Simulation summary

CsK$_2$Cl$_3$ in #71, (0 1 0) slab, 13.1 Å thick layer; HSE06 hybrid DFT; E$_{vac}$ − E$_{VBM}$: 6.88 eV
Ti$_7$CuAl$_6$ in #10, Zr$_\text{Ti}$ (site 2 of 4), substitution level 1/14; DFT (PBEsol); substitutional energy: 0.09 eV
Hf$_3$Zr$_3$IrSb$_2$ in #157, Va$_\text{Hf}^{0}$, 27-atom cell, chemical potentials of the pure elements; r2SCAN meta-GGA; formation enthalpy: 2.73 eV
Sr$_3$SnTe$_4$ in #25; HSE06 hybrid DFT; calculated E$_g$: 1.33 eV